Simulation summary

compound  symmetry  system  method  remark  E_surf [J/m2]
AuZr3(110)  P4/mmm  11.3 Å film  r2SCAN+SOC  -  1.68
AlBP2(100)  Pmn21  15.5 Å film  SCAN+rVV10  doubtful: it includes the strain energy of another functional's geometry  0.67